Calculated properties

According to r2SCAN on HSE06 geometries, F on C's site next to a vacancy of Si in 4H-SiC in P63mc (4H polytype, charge +1, spin 1, on the hexagonal site of Si and the quasi-cubic site of C, about Cs symmetry, nucleus: F with 2 Si at 1.88 Å, part of the defect, 3.27 Å from the atom with the most spin) (remark: rough, as it's sensitive to the k-mesh; in a test radical the isotropic part was over 25% off the all-electron value) has an isotropic part of the fluorine-19 hyperfine coupling of -15.7 MHz and a ¹⁹F dipolar hyperfine coupling T (A∥ = A_iso + 2T) of -1.13 MHz.

According to PBEsol on HSE06 geometries, F on O's site next to a vacancy of O in HfZrO4 in Pc (polar orthorhombic phase, Hf and Zr in alternate (001) planes, charge 0, spin 1/2, on the O site with 2 Hf and 1 Zr at a mean 2.11 Å and the O site with 2 Hf and 2 Zr at a mean 2.19 Å, about C1 symmetry, nucleus: Zr with 7 O at 2.03 to 2.30 Å, 3.56 Å from the atom with the most spin) (remark: hardly checked against measurements for such a metal; the orbital term is left out, and may be large; the isotropic part lacks core polarization) has an anisotropic component (A∥ − A_iso)/2 of the ⁹¹Zr hyperfine tensor of -0.56 MHz.

According to RPBE//r2SCAN+rVV10, the reaction SiH2* → SiH* + H* (decomposition of an adsorbed fragment; the group's H moves to a surface Si atom that is two bonds from its site) bridging the two atoms of one dimer (Si and Si) on otherwise clean Si(001)-2×1 at ε∥ = +1.5% (2.44 nm² simulation cell) (remark: r2SCAN+rVV10 missed its lab check on barriers; the path was followed in a higher electronic state) has an activation energy of 1.19 eV and a reverse barrier of 1.02 eV.

According to HSE06, V_N near the interfaces of Si3N4 on polar-terminated GaN (5.5 Å deep in a-Si3N4 on Ga-face GaN (0001), interface 1, 3 Si neighbours) (remark: one site in one model; includes a wider rearrangement of the stack; the defect moves or rebonds away from this site; not converged with the cell's size; this method missed its lab check) has an ε(+1/-1) − E_VBM, GaN of 2.40 eV, an E_C − E_t (+1/-1, GaN) of 0.81 eV, a defect level (+1/-1) above E_V of a-Si3N4 of 2.02 eV and a (+1/-1) charge transition level below the CBM of amorphous Si3N4 of 2.42 eV.

According to r2SCAN-D4//ωB97X-D3(BJ), the gas-phase dissociative ionization e⁻ + SiCl2 → SiCl⁺ + Cl + 2 e⁻ (remark: not checked against measurements) has a reaction threshold energy from thermochemistry at 0 K of 11.92 eV.

According to r2SCAN+rVV10, the band of the bend of SiH bonded to three Ge (2 modes per cell) at the reacting site after the step Si-H* + Hf(NMe2)4 → Si-Hf(NMe2)3* + HNMe2 on H-terminated Si0.5Ge0.5(100)-(2×1) (one H per dimer atom) (slab model with a cell area of 1.2 nm²) (remark: not checked against measurements; this method's intensities are noisy on Si and Ge, and weak ones by twofold or more; one random arrangement of the alloy; the product may have lower forms) has an IR band intensity per simulation cell (electric field along the surface normal) of 0.6 km/mol.

According to r²SCAN, Zn/Zr co-substituted wurtzite AlN with cation-site fractions of 16.7% Zn and 16.7% Zr (unstressed, one Al32Zn8Zr8N48 SQS, uniform polarity inversion across the flat-layer hexagonal state) (remark: the same calculation in r2SCAN+rVV10 missed its lab check; real films switch at far lower fields) has an intrinsic coercive field from the maximum slope of the switching path, forward of 21.9 MV/cm and an intrinsic switching field from the maximum slope of the energy path, backward of 21.5 MV/cm.

At the HSE06 level, wurtzite ZnO containing 4.17 at.% cadmium relative to total cations (relaxed lattice parameters and positions (zero stress), one Zn46Cd2O48 SQS, no configurational averaging) (remark: not checked against measurements) shows a basal-plane static dielectric constant at fixed strain of 8.21 and a static dielectric constant parallel to c at constant strain, ε_∥^S of 9.15.

At the RPBE//r2SCAN+rVV10 level, the reaction Al(CO)2* + 3 F* → Al vacancy + AlF3(CO)2(g) at a top Al atom (originally bonded to 5 F) on α-AlF3(01-12) at its fivefold site (1.92 nm² cell) (remark: not checked against measurements; a state may be metastable) shows an E_des(etch product) of 0.55 eV.

At the HSE06 level, Ti on S's site in free-standing monolayer 2H-WS2 (remark: such sites, shapes and spins missed their lab check) shows a M_tot (spin only, q = +1) of 1 μB, a d(Ti–S) to the nearest neighbour at q = +1 of 2.54 Å, a Bader charge of the Ti atom in charge state +1 of 1.23 e, a M_tot (spin only, q = 0) of 0.0 μB, a d(Ti–W) to the nearest neighbour at q = 0 of 2.62 Å and a Bader charge of the Ti atom in charge state 0 of 1.17 e.

At the r²SCAN level, a Ga atom (neighbours O at 1.82, 1.86 and 1.88 Å; nearest metal In at 2.97 Å; 3.99 Å from the defect) with the most spin in its sphere at an O vacancy (charge +1; the missing O was bonded to 1 Ga and 2 Zn; nearest metals Ga at 1.8 Å, Zn at 1.9 Å, Zn at 2.2 Å, Zn at 3.2 Å and Zn at 3.5 Å) in low-density amorphous InGaZnO4 (5.53 g/cm³) (remark: not checked against measurements; a learned potential made the glass; this method's Ga and In couplings were 30 to 70% too small in two measured radicals; the isotropic part lacks core polarization; this form is never the stable one in HSE06) shows an a_iso for ⁶⁹Ga of 1633 MHz, a smallest-magnitude principal value of the ⁶⁹Ga hyperfine tensor of 1572 MHz, a ⁶⁹Ga hyperfine tensor eigenvalue of second-largest magnitude of 1577 MHz and a largest-magnitude principal component of the gallium-69 hyperfine interaction of 1750 MHz.

At the DLPNO-CCSD(T)/CBS//B3LYP-D4 plus ωB97M-V/SMD solvation level, the aqueous cleavage of the Si-Si bond of SiH3-SiH3 (a cluster model of silicon) by F⁻ (1 M etchant, 3 more waters treated explicitly, associative channel) (remark: this method missed its lab check; no saddle was found, so a constrained structure stands in for it) shows a G(TS3, Si-O forming) − G(separated reactants) at 25 °C of 92.2 kJ mol⁻¹.